{"formula": "Bi2 Pb4 Te1", "sg": "R-3m, No. 166", "xc": "DFT (r2SCAN)", "magnetic moment per atom [μ_B/atom]": 0.00}
{"formula": "Cl6 Sb1 Y1", "sg": "R-3, No. 148", "xc": "r2SCAN+rVV10", "magnetic moment per atom [μ_B/atom]": 0.00}
{"formula": "Ga1 Pt4 Zn2", "sg": "Immm, No. 71", "xc": "optB86b-vdW", "magnetic moment per atom [μ_B/atom]": 0.00}
{"formula": "N5 Sc1 Zr4", "sg": "I4/m, No. 87", "xc": "DFT (r2SCAN)", "magnetic moment per atom [μ_B/atom]": 0.00}
{"formula": "B2 Mg1", "sg": "I41/amd, No. 141", "xc": "DFT (r2SCAN)", "magnetic moment per atom [μ_B/atom]": 0.00}
{"formula": "SrTa2O6", "sg": "P-31m", "xc": "HSEsol", "magnetic moment per atom [μ_B/atom]": 0.00}
{"formula": "C4 O1 Zr5", "sg": "R-3m, No. 166", "xc": "DFT (r2SCAN)", "magnetic moment per atom [μ_B/atom]": 0.00}
{"formula": "Pd3 Si2", "sg": "Cmcm, No. 63", "xc": "DFT (r2SCAN)", "magnetic moment per atom [μ_B/atom]": 0.00}
{"formula": "Ca1 Dy16 Hf1 S19 Se8", "sg": "Cm, No. 8", "xc": "DFT (r2SCAN)", "remark": "4f moments left out", "magnetic moment per atom [μ_B/atom]": 0.00}
{"formula": "Ca2 In1 Lu1 Se4", "sg": "Cmmm, No. 65", "xc": "DFT (r2SCAN)", "magnetic moment per atom [μ_B/atom]": 0.00}
{"formula": "Heusler Ru2TaAl", "sg": "Fm-3m", "xc": "DFT (r2SCAN)", "magnetic moment per atom [μ_B/atom]": 0.00}
{"formula": "Cd1 P2", "sg": "I4122, No. 98", "xc": "r2SCAN+rVV10", "magnetic moment per atom [μ_B/atom]": 0.00}
{"formula": "Ag1 Ba1 N1", "sg": "P42/mmc, No. 131", "xc": "r2SCAN+rVV10", "magnetic moment per atom [μ_B/atom]": 0.00}
{"formula": "Ga1 In1 Se2 Te3", "sg": "Cm, No. 8", "xc": "DFT (r2SCAN)", "magnetic moment per atom [μ_B/atom]": 0.00}
{"formula": "Al1 N1 O1 Zn1", "sg": "Pca21, No. 29", "xc": "r2SCANh", "magnetic moment per atom [μ_B/atom]": 0.00}
{"formula": "Sc3Ga2Al6Ge", "sg": "C2/m", "xc": "DFT (r2SCAN)", "magnetic moment per atom [μ_B/atom]": 0.00}